Calculated properties

## OsPAs (Pmn21)
DFT-PBE results
formation energy per atom: -0.37 eV/atom